Relaxed structures from a DFT study of a Si vacancy near the interface of SiO2 on 4H-SiC(1-100)

They can include metastable forms and reference structures, such as a clean host or a free molecule. Learned potentials proposed many of the starting structures, and made any amorphous part.

A periodic cell (C80H4O69Si111, charge +4), relaxed in r2SCAN:
264
Lattice="12.3112 0 0 0 10.0772 0 -0.1149 0.7693 25.09" pbc="T T T"
C 7.843 7.059 0.145
C 4.656 7.207 0.14
Si 7.658 5.148 0.154
Si 4.559 5.294 0.159
C 1.518 7.204 0.232
H 3.057 10.069 0.166
Si 1.51 5.316 0.323
C 10.769 7.026 0.333
Si 10.796 5.128 0.37
C 6.113 4.593 1.046
Si 6.129 2.705 1.121
Si 3.056 2.804 1.125
C 9.195 4.552 1.146
Si 3.092 7.8 1.106
Si 6.186 7.805 1.067
C 6.209 9.674 1.146
Si 0.019 2.676 1.185
Si 9.215 2.703 1.228
C 3.057 4.696 1.207
Si 0.014 7.808 1.181
Si 9.245 7.813 1.227
C 3.073 9.666 1.189
C 9.232 9.676 1.173
C 12.27 9.673 1.197
C 0.045 4.571 1.254
Si 4.626 0.229 2.007
C 4.586 2.123 1.998
Si 1.532 0.224 2.052
Si 7.692 0.212 2.086
Si 10.758 0.209 2.099
C 1.559 2.138 2.081
C 7.663 2.102 2.067
C 10.774 2.099 2.088
C 6.188 7.134 2.85
Si 6.158 5.233 2.853
Si 9.215 5.227 2.925
Si 3.127 5.304 2.936
C -0.005 7.135 2.938
C 9.242 7.124 2.948
C 3.1 7.171 2.896
Si 0.025 5.257 3.02
Si 4.608 2.721 3.782
Si 7.676 2.717 3.824
Si 10.758 2.709 3.841
C 4.63 4.619 3.791
C 7.679 4.608 3.804
Si 1.552 7.743 3.793
Si 10.78 7.749 3.843
Si 4.641 7.789 3.772
Si 7.689 7.758 3.819
C 1.53 9.633 3.834
C 7.696 9.639 3.843
C 4.627 9.666 3.793
Si 1.562 2.756 3.868
C 10.784 4.596 3.866
C 10.763 9.636 3.863
C 1.588 4.717 4.059
Si 0 0.178 4.727
Si 3.079 0.192 4.691
Si 6.149 0.207 4.705
Si 9.223 0.191 4.737
C -0.006 2.119 4.729
C 3.078 2.086 4.69
C 6.136 2.099 4.688
C 9.22 2.088 4.724
C 1.923 5.389 5.376
Si 4.629 5.274 5.532
C 1.625 6.894 5.545
Si 7.656 5.24 5.579
Si 10.694 5.207 5.631
C 4.636 7.149 5.557
C 7.691 7.127 5.59
C 10.781 7.083 5.617
C 2.895 4.712 6.329
Si 3.016 2.752 6.419
Si 12.238 2.637 6.505
Si 6.116 2.715 6.454
Si 9.189 2.693 6.497
C 6.104 4.604 6.461
C 9.188 4.582 6.508
Si 0.016 7.659 6.486
Si 3.099 7.733 6.483
Si 9.219 7.741 6.506
Si 6.156 7.77 6.478
C 0.008 9.575 6.482
C 3.046 9.625 6.462
C 9.225 9.628 6.503
C 6.138 9.655 6.477
C 1.486 2.118 7.345
C 4.553 2.122 7.304
Si 4.585 10.28 7.349
C 7.651 2.085 7.357
C 10.735 2.071 7.407
Si 10.764 10.222 7.398
Si 1.517 10.253 7.371
Si 7.673 10.269 7.379
Si 6.097 5.243 8.23
Si 3.004 5.273 8.221
C 6.139 7.132 8.238
Si 9.17 5.231 8.282
C -0.038 7.089 8.269
C 3.058 7.144 8.263
C 9.201 7.118 8.27
Si 12.203 5.224 8.352
Si 1.476 2.693 9.135
Si 4.563 2.723 9.07
Si 7.642 2.714 9.126
C 1.461 4.582 9.095
C 4.556 4.613 9.112
C 7.623 4.6 9.102
Si 4.622 7.754 9.146
C 1.494 9.638 9.147
C 4.59 9.637 9.114
C 7.675 9.643 9.146
Si 10.74 2.693 9.205
C 10.685 4.586 9.222
Si 10.713 7.74 9.189
Si 1.516 7.752 9.157
Si 7.664 7.758 9.159
C 10.759 9.627 9.177
C 3.035 2.055 9.913
C 6.085 2.087 9.949
C 9.178 2.079 10.027
Si 3.055 10.236 10.019
Si 6.12 10.279 10.001
C -0.026 2.095 10.111
Si -0.025 10.265 10.1
Si 9.211 10.264 10.057
Si 7.606 5.25 10.846
Si 1.457 5.246 10.916
C 1.503 7.131 10.921
C 4.652 7.131 10.92
C 7.666 7.141 10.934
Si 4.603 5.241 10.96
Si 10.709 5.251 11.043
C 10.697 7.139 10.989
Si 3.016 2.706 11.621
Si 6.024 2.693 11.701
C 3.004 4.595 11.725
Si 9.219 2.668 11.791
C 6.167 4.563 11.848
C 9.064 4.564 11.809
Si 3.098 7.71 11.779
Si -0.041 7.762 11.821
Si 6.162 7.81 11.844
C 3.065 9.578 11.792
C 6.129 9.695 11.766
C 9.218 9.692 11.842
Si -0.024 2.75 11.938
C 12.247 4.643 11.926
Si 9.161 7.814 11.886
C -0.027 9.623 11.886
C 4.495 2.099 12.594
C 1.599 2.044 12.668
C 7.563 2.127 12.65
C 10.713 2.079 12.73
Si 1.561 10.209 12.719
Si 4.578 10.285 12.671
Si 7.655 10.313 12.696
Si 10.762 10.275 12.822
O 8.669 4.92 13.152
O 3.269 6.933 13.22
O 12.22 7.098 13.309
Si 7.086 4.488 13.529
Si 2.972 5.347 13.457
O 6.375 7.485 13.457
O 8.956 7.533 13.503
Si 0.058 5.505 13.642
H 10.648 2.477 13.754
O 7.35 2.852 13.851
O 2.103 2.526 13.951
H 4.62 9.823 14.071
Si 3.748 2.78 14.151
O 1.547 5.243 14.187
O 1.731 9.686 14.228
O 7.611 9.7 14.196
O 3.997 4.408 14.297
Si 7.646 8.067 14.361
O 10.818 9.811 14.374
O 11.349 5.064 14.793
O 6.601 5.112 14.879
O 4.21 2.079 15.492
Si 1.758 8.97 15.692
O 2.79 7.711 15.753
O 7.636 7.78 15.939
Si 11.183 9.386 15.919
O 0.228 8.491 15.951
O 11.017 3.073 16.442
Si 11.327 4.661 16.376
Si 6.098 5.149 16.431
O 5.069 6.394 16.485
O 9.939 8.639 16.587
O 11.51 0.592 16.816
O 2.272 10.078 16.763
Si 4.194 2.823 16.946
Si 3.977 7.508 16.862
O 5.49 3.761 16.981
O 2.954 3.851 17.081
O 0.455 4.919 17.105
O 10.128 5.444 17.096
O 4.613 9.008 17.113
O 7.441 5.244 17.26
Si 8.499 8.326 17.253
Si 11.698 2.021 17.473
O 0.937 2.414 17.708
Si 3.577 10.131 17.745
Si 1.53 3.92 17.827
O 4.162 1.553 17.946
O 7.771 9.622 17.948
Si 8.808 5.517 18.028
O 3.24 7.085 18.247
O 8.668 7.125 18.361
O 11.032 2.148 18.933
O 8.902 4.357 19.173
O 3.177 9.577 19.217
O 1.792 4.342 19.365
Si 8.028 10.196 19.476
Si 3.336 8 19.583
O 9.604 9.778 19.595
O 7.899 1.769 19.767
O 4.821 7.76 20.176
Si 8.572 3.217 20.309
O 11.713 8.145 20.333
Si 11.29 2.156 20.531
O 2.11 7.592 20.534
O 7.042 9.302 20.467
Si 10.702 9.374 20.698
Si 1.2 4.335 20.863
O 0.204 3.075 21.034
Si 6.139 8.059 21.044
O 11.558 10.709 21.039
O 9.907 2.761 21.116
O 0.388 5.731 21.097
Si 0.617 7.334 21.074
O 6.978 6.672 21.24
O 7.784 4.138 21.443
O 2.435 4.147 21.946
O 9.715 8.968 21.927
Si 7.812 5.605 22.131
O 9.267 6.378 22.374
O 5.567 8.339 22.542
O 0.588 7.916 22.593
Si 9.397 7.862 22.997
O 2.969 8.95 23.108
Si 2.74 4.507 23.478
Si 1.432 8.81 23.611
Si 4.516 8.939 23.574
O 7.33 5.451 23.701
O 0.821 10.333 23.701
O 4.985 10.507 23.733
O 4.09 5.425 23.768
O 7.683 0.906 23.852
O 10.541 0.89 23.893
O 1.46 5.42 23.936
O 8.06 8.265 23.925
H 10.797 5.457 24.061
O 10.611 8.15 24.077
Si 6.2 1.136 24.522
Si 12.03 1.078 24.551
Si 9.108 1.23 24.572
O 2.867 3.275 24.585
O 5.992 2.742 24.739
O -0.053 2.693 24.797
O 9.115 2.847 24.818

A periodic cell (C80H4O69Si111), relaxed in r2SCAN:
264
Lattice="12.3112 0 0 0 10.0772 0 -0.1149 0.7693 25.09" pbc="T T T"
C 4.619 7.211 0.137
Si 7.634 5.181 0.181
Si 4.546 5.297 0.156
C 7.769 7.086 0.196
C 1.5 7.205 0.226
H 3.051 10.061 0.162
Si 10.753 5.164 0.338
Si 1.492 5.315 0.305
C 10.748 7.055 0.356
C 6.087 4.592 1.046
Si 6.172 7.789 1.046
Si 6.106 2.708 1.135
Si 3.04 2.808 1.121
C 9.162 4.558 1.124
Si 3.07 7.787 1.109
Si 9.194 2.714 1.225
Si 12.303 2.676 1.157
C 12.304 4.561 1.159
C 3.056 4.701 1.167
Si 9.222 7.776 1.189
Si 12.287 7.784 1.163
C 3.054 9.656 1.183
C 6.177 9.672 1.154
C 9.202 9.671 1.174
C 12.243 9.662 1.182
Si 1.509 0.218 2.029
Si 4.602 0.222 2.017
C 1.537 2.115 2.032
C 4.561 2.12 2.003
Si 7.674 0.204 2.086
Si 10.733 0.204 2.091
C 7.643 2.101 2.066
C 10.753 2.099 2.072
C 6.157 7.131 2.846
Si 6.121 5.231 2.869
Si 9.189 5.226 2.912
Si 12.278 5.243 2.947
Si 3.07 5.288 2.94
C 9.214 7.123 2.94
C 12.283 7.13 2.919
C 3.071 7.167 2.892
C 1.527 4.597 3.671
Si 1.521 2.733 3.842
Si 4.577 2.723 3.798
Si 7.659 2.716 3.829
Si 10.752 2.717 3.836
C 4.597 4.613 3.797
C 7.653 4.604 3.796
C 10.735 4.604 3.811
Si 1.521 7.749 3.785
Si 7.671 7.747 3.806
Si 10.753 7.749 3.829
Si 4.612 7.769 3.774
C 7.676 9.635 3.843
C 10.743 9.636 3.849
C 1.507 9.658 3.803
C 4.603 9.655 3.799
Si -0.022 0.19 4.719
Si 3.052 0.189 4.694
Si 6.131 0.195 4.707
Si 9.21 0.19 4.734
C -0.023 2.092 4.716
C 3.051 2.089 4.703
C 6.118 2.089 4.691
C 9.208 2.088 4.718
Si 4.574 5.236 5.569
Si 7.663 5.232 5.578
Si 10.76 5.234 5.586
C 4.608 7.126 5.561
C 7.671 7.12 5.583
C 10.742 7.117 5.599
C 1.515 7.288 5.561
Si -0.028 2.703 6.493
Si 3.035 2.701 6.476
Si 6.124 2.701 6.463
Si 9.213 2.702 6.497
C 6.13 4.589 6.471
C 9.202 4.591 6.49
Si 3.071 7.709 6.478
Si 6.139 7.741 6.472
Si 9.208 7.739 6.489
Si 12.274 7.708 6.499
C -0.027 9.622 6.495
C 3.048 9.625 6.476
C 6.137 9.628 6.478
C 9.213 9.627 6.502
C 3.21 4.528 6.591
C 12.112 4.525 6.605
C 4.596 2.061 7.336
C 1.498 2.067 7.367
C 7.665 2.076 7.359
C 10.739 2.063 7.411
Si 1.508 10.25 7.378
Si 4.595 10.244 7.361
Si 7.674 10.259 7.376
Si 10.747 10.251 7.404
Si 6.121 5.22 8.243
C 6.145 7.112 8.244
Si 3.044 5.218 8.291
Si 9.213 5.223 8.273
Si 12.268 5.219 8.296
C -0.036 7.11 8.29
C 3.062 7.109 8.271
C 9.213 7.116 8.269
Si 1.488 2.691 9.135
Si 4.594 2.699 9.088
Si 7.664 2.702 9.131
C 7.657 4.59 9.11
Si 4.622 7.722 9.147
C 4.598 9.605 9.129
C 7.681 9.627 9.149
Si 10.749 2.707 9.197
C 1.49 4.579 9.167
C 4.617 4.588 9.191
C 10.718 4.598 9.241
Si 1.514 7.735 9.156
Si 7.677 7.741 9.155
Si 10.733 7.738 9.19
C 1.503 9.621 9.16
C 10.757 9.626 9.183
C 3.054 2.04 9.922
C 6.111 2.063 9.97
C 9.193 2.072 10.035
Si 3.061 10.22 10.015
Si 6.13 10.256 10.002
C -0.015 2.09 10.117
Si -0.022 10.263 10.09
Si 9.217 10.266 10.055
Si 1.485 5.228 10.931
Si 7.648 5.228 10.86
C 1.519 7.119 10.937
C 4.664 7.106 10.937
C 7.681 7.127 10.942
Si 4.65 5.213 11
Si 10.716 5.25 11.041
C 10.713 7.143 11.002
Si 3.037 2.693 11.621
Si 6.068 2.67 11.725
Si 9.208 2.68 11.808
C 3.034 4.581 11.76
C 9.12 4.557 11.798
Si 3.11 7.691 11.783
Si -0.028 7.758 11.817
Si 6.174 7.794 11.838
C 3.074 9.562 11.801
C 6.138 9.668 11.771
C 9.221 9.686 11.846
Si -0.015 2.748 11.937
C 6.209 4.543 11.876
C -0.043 4.643 11.943
Si 9.176 7.81 11.883
C -0.019 9.62 11.889
C 4.515 2.082 12.601
C 7.603 2.107 12.645
C 1.611 2.043 12.657
C 10.735 2.08 12.726
Si 1.567 10.216 12.694
Si 4.591 10.268 12.661
Si 7.649 10.32 12.684
Si 10.762 10.285 12.799
O 8.697 4.931 13.172
O 3.281 6.92 13.239
O 12.244 7.101 13.322
Si 7.154 4.437 13.542
Si 2.989 5.328 13.466
O 6.382 7.482 13.467
O 8.973 7.551 13.516
Si 0.083 5.502 13.627
H 10.667 2.47 13.752
O 7.305 2.822 13.901
O 2.121 2.515 13.959
Si 3.765 2.767 14.135
H 4.625 9.81 14.066
O 1.563 5.242 14.212
O 1.718 9.712 14.227
O 7.609 9.707 14.198
O 4.006 4.395 14.338
Si 7.654 8.077 14.344
O 10.82 9.822 14.372
O 11.375 5.087 14.807
O 6.654 5.113 14.886
O 4.198 2.068 15.501
O 2.787 7.738 15.744
Si 1.754 8.995 15.67
O 7.645 7.798 15.938
Si 11.182 9.405 15.9
O 0.23 8.513 15.969
Si 11.32 4.68 16.371
Si 6.101 5.159 16.4
O 11.009 3.092 16.455
O 5.067 6.409 16.457
O 9.949 8.664 16.604
O 11.507 0.609 16.812
Si 3.981 7.526 16.834
O 2.271 10.095 16.756
Si 4.187 2.836 16.928
O 5.478 3.78 16.972
O 2.945 3.861 17.089
O 0.435 4.931 17.14
O 10.104 5.451 17.084
O 4.616 9.026 17.101
Si 8.5 8.346 17.244
O 7.399 5.275 17.308
Si 11.691 2.033 17.473
O 0.931 2.423 17.712
Si 3.577 10.148 17.729
Si 1.523 3.929 17.834
O 4.158 1.572 17.948
Si 8.792 5.536 18.029
O 7.77 9.64 17.953
O 3.244 7.098 18.219
O 8.675 7.147 18.358
O 11.029 2.156 18.936
O 8.902 4.368 19.167
O 3.174 9.589 19.199
O 1.801 4.339 19.371
Si 8.021 10.208 19.489
Si 3.331 8.009 19.56
O 9.597 9.798 19.601
O 7.892 1.789 19.779
O 4.819 7.773 20.135
Si 8.563 3.247 20.324
O 11.694 8.158 20.338
Si 11.282 2.164 20.537
O 2.089 7.594 20.48
O 7.019 9.317 20.461
Si 10.674 9.379 20.729
Si 1.203 4.344 20.872
O 0.201 3.084 21.023
O 11.544 10.718 21.038
O 9.904 2.784 21.113
O 0.382 5.739 21.068
Si 0.608 7.346 21.07
Si 6.113 8.07 21.054
O 6.934 6.676 21.229
O 7.782 4.179 21.441
O 2.441 4.154 21.937
O 9.669 8.988 21.925
Si 7.801 5.651 22.155
O 9.24 6.436 22.339
O 5.494 8.353 22.514
O 0.615 7.918 22.57
Si 9.37 7.905 23.053
O 2.941 8.983 23.101
Si 2.751 4.522 23.482
Si 1.411 8.813 23.633
Si 4.481 8.946 23.599
O 4.106 5.431 23.738
O 7.315 5.481 23.708
O 0.776 10.329 23.676
O 4.974 10.511 23.727
O 7.654 0.917 23.853
O 10.502 0.892 23.881
O 1.468 5.441 23.896
O 7.995 8.256 23.892
H 10.692 5.509 24.019
O 10.647 8.145 24.029
Si 6.178 1.133 24.549
Si 11.991 1.063 24.556
Si 9.078 1.224 24.595
O 2.866 3.279 24.564
O 5.965 2.743 24.744
O -0.084 2.681 24.764
O 9.087 2.846 24.812

A periodic cell (C80H4O69Si111, charge +1, net moment 1 μB), relaxed in r2SCAN:
264
Lattice="12.3112 0 0 0 10.0772 0 -0.1149 0.7693 25.09" pbc="T T T"
C 4.619 7.2 0.142
Si 7.627 5.168 0.169
Si 4.541 5.287 0.158
C 7.775 7.075 0.185
C 1.498 7.193 0.23
H 3.05 10.042 0.162
Si 10.751 5.146 0.335
Si 1.489 5.303 0.306
C 10.747 7.039 0.352
C 6.084 4.585 1.045
Si 6.17 7.785 1.048
Si 6.103 2.7 1.13
Si 3.036 2.795 1.116
C 9.158 4.549 1.118
Si 3.068 7.774 1.114
Si 9.19 2.704 1.218
Si 12.3 2.661 1.153
C -0.006 4.55 1.169
C 3.049 4.689 1.178
Si 9.219 7.775 1.194
Si 12.289 7.775 1.169
C 3.054 9.642 1.186
C 6.177 9.665 1.151
C 9.201 9.664 1.17
C 12.24 9.65 1.182
Si 1.506 0.204 2.025
Si 4.601 0.214 2.014
C 1.536 2.095 2.025
C 4.559 2.112 2.002
Si 7.671 0.2 2.083
Si 10.73 0.197 2.088
C 7.64 2.095 2.064
C 10.749 2.091 2.069
C 6.157 7.126 2.846
Si 6.121 5.227 2.861
Si 9.182 5.221 2.901
Si 12.268 5.228 2.949
Si 3.073 5.275 2.945
C 9.212 7.118 2.938
C 12.283 7.116 2.93
C 3.067 7.154 2.906
C 1.521 4.551 3.68
Si 1.518 2.694 3.826
Si 4.578 2.717 3.793
Si 7.657 2.713 3.824
Si 10.746 2.709 3.83
C 4.601 4.609 3.798
C 7.651 4.603 3.794
C 10.724 4.599 3.809
Si 7.668 7.748 3.807
Si 10.75 7.747 3.831
Si 1.519 7.753 3.794
Si 4.612 7.767 3.776
C 7.675 9.633 3.841
C 10.739 9.631 3.848
C 1.506 9.651 3.806
C 4.604 9.65 3.799
Si 3.054 0.183 4.694
Si 6.13 0.195 4.706
Si 9.207 0.19 4.733
Si 12.284 0.182 4.719
C 3.053 2.079 4.697
C 6.118 2.089 4.69
C 9.205 2.087 4.716
C 12.284 2.081 4.71
Si 4.605 5.244 5.56
Si 7.662 5.237 5.574
Si 10.724 5.242 5.574
C 4.61 7.131 5.565
C 7.671 7.125 5.584
C 10.74 7.122 5.602
C 1.514 7.32 5.592
Si 3.039 2.687 6.465
Si 6.127 2.708 6.46
Si 9.208 2.708 6.492
Si 12.28 2.685 6.481
C 6.136 4.595 6.469
C 9.194 4.597 6.488
Si 3.078 7.733 6.49
Si 9.205 7.748 6.493
Si 12.264 7.731 6.511
Si 6.14 7.75 6.475
C 3.055 9.637 6.48
C 6.137 9.636 6.48
C 9.212 9.634 6.503
C 12.278 9.633 6.499
C 3.241 4.524 6.589
C 12.074 4.518 6.603
C 4.599 2.074 7.336
C 1.498 2.077 7.362
C 7.665 2.083 7.359
C 10.739 2.077 7.408
Si 1.508 10.255 7.38
Si 4.596 10.256 7.364
Si 7.673 10.267 7.378
Si 10.745 10.259 7.406
Si 6.124 5.23 8.24
C 6.146 7.121 8.245
Si 3.047 5.236 8.299
Si 9.207 5.233 8.27
Si 12.266 5.238 8.304
C -0.038 7.121 8.295
C 3.064 7.121 8.276
C 9.211 7.125 8.27
Si 1.488 2.699 9.133
Si 4.594 2.708 9.089
Si 7.663 2.711 9.13
C 7.656 4.598 9.109
C 4.599 9.617 9.13
Si 10.751 2.714 9.195
C 1.49 4.59 9.159
C 4.617 4.596 9.184
C 10.716 4.604 9.232
Si 1.514 7.748 9.162
Si 4.625 7.733 9.153
Si 10.728 7.748 9.196
Si 7.676 7.751 9.159
C 1.503 9.632 9.16
C 7.681 9.636 9.151
C 10.756 9.636 9.185
C 3.053 2.05 9.921
C 6.111 2.072 9.97
C 9.194 2.08 10.034
Si 3.061 10.229 10.019
Si 6.13 10.265 10.007
C -0.015 2.099 10.115
Si -0.023 10.271 10.095
Si 9.217 10.273 10.06
Si 1.484 5.239 10.933
Si 7.646 5.24 10.859
C 1.519 7.129 10.938
C 4.665 7.117 10.938
C 7.681 7.136 10.943
Si 4.648 5.225 11.001
Si 10.719 5.26 11.039
C 10.711 7.15 11.003
Si 3.037 2.703 11.623
Si 6.064 2.68 11.725
Si 9.213 2.685 11.806
C 3.033 4.591 11.757
C 9.115 4.561 11.797
Si 3.11 7.701 11.787
Si -0.03 7.766 11.822
Si 6.175 7.803 11.844
C 3.074 9.572 11.801
C 6.139 9.678 11.774
C 9.222 9.694 11.848
Si -0.015 2.756 11.938
C 6.209 4.551 11.873
C -0.045 4.65 11.94
Si 9.175 7.817 11.888
C -0.019 9.628 11.89
C 4.515 2.091 12.601
C 7.601 2.115 12.649
C 1.613 2.049 12.66
C 10.734 2.085 12.728
Si 1.567 10.22 12.703
Si 4.591 10.277 12.667
Si 7.651 10.323 12.691
Si 10.763 10.289 12.807
O 8.701 4.937 13.165
O 3.281 6.928 13.239
O 12.24 7.106 13.322
Si 7.152 4.453 13.543
Si 2.989 5.338 13.469
O 6.382 7.487 13.468
O 8.971 7.555 13.516
Si 0.079 5.508 13.632
H 10.667 2.478 13.753
O 7.319 2.833 13.893
O 2.12 2.524 13.957
Si 3.764 2.775 14.142
H 4.625 9.818 14.07
O 1.561 5.247 14.208
O 1.721 9.711 14.229
O 7.61 9.711 14.202
O 4.007 4.402 14.333
Si 7.653 8.08 14.352
O 10.82 9.822 14.373
O 11.37 5.084 14.804
O 6.648 5.118 14.886
O 4.202 2.072 15.5
O 2.788 7.735 15.746
Si 1.754 8.992 15.677
O 7.643 7.796 15.941
Si 11.182 9.402 15.905
O 0.229 8.51 15.965
Si 11.321 4.678 16.372
Si 6.101 5.16 16.408
O 11.01 3.089 16.452
O 5.067 6.408 16.462
O 9.947 8.662 16.601
O 11.509 0.608 16.812
Si 3.979 7.524 16.842
O 2.271 10.095 16.758
Si 4.189 2.835 16.933
O 5.48 3.779 16.973
O 2.946 3.859 17.085
O 0.439 4.93 17.132
O 10.108 5.451 17.086
O 4.614 9.025 17.106
Si 8.5 8.343 17.249
O 7.407 5.272 17.302
Si 11.691 2.032 17.473
O 0.93 2.423 17.712
Si 3.576 10.147 17.734
Si 1.524 3.928 17.831
O 4.159 1.57 17.949
Si 8.795 5.533 18.03
O 7.768 9.636 17.955
O 3.241 7.097 18.225
O 8.677 7.144 18.361
O 11.026 2.151 18.934
O 8.904 4.365 19.168
O 3.171 9.588 19.203
O 1.8 4.34 19.368
Si 8.018 10.205 19.488
Si 3.327 8.009 19.565
O 9.594 9.792 19.603
O 7.891 1.785 19.777
O 4.813 7.773 20.148
Si 8.563 3.24 20.32
O 11.693 8.152 20.339
Si 11.281 2.159 20.535
O 2.087 7.594 20.49
O 7.018 9.315 20.465
Si 10.676 9.375 20.725
Si 1.201 4.338 20.867
O 0.201 3.078 21.021
O 11.543 10.714 21.039
O 9.903 2.778 21.114
O 0.38 5.732 21.07
Si 0.605 7.339 21.07
Si 6.114 8.067 21.053
O 6.94 6.675 21.226
O 7.779 4.169 21.439
O 2.438 4.147 21.935
O 9.675 8.981 21.929
Si 7.797 5.641 22.146
O 9.239 6.422 22.349
O 5.507 8.343 22.525
O 0.603 7.904 22.577
Si 9.37 7.894 23.044
O 2.941 8.963 23.103
Si 2.745 4.511 23.477
Si 1.409 8.8 23.629
Si 4.482 8.934 23.595
O 4.097 5.424 23.745
O 7.305 5.473 23.701
O 0.779 10.316 23.68
O 4.966 10.502 23.731
O 7.65 0.907 23.85
O 10.5 0.879 23.88
O 1.462 5.426 23.902
O 8.004 8.256 23.899
H 10.706 5.492 24.017
O 10.638 8.14 24.041
Si 6.174 1.126 24.541
Si 11.989 1.05 24.55
Si 9.075 1.216 24.585
O 2.864 3.269 24.563
O 5.963 2.735 24.742
O -0.089 2.669 24.763
O 9.085 2.837 24.808
